First-principles data

1. rhombohedral AsGa2In3Sb4 in R3m: MACE-MPA-0 (machine-learned potential) lowest zone-centre optic mode frequency (negative when imaginary) 27.19 cm⁻¹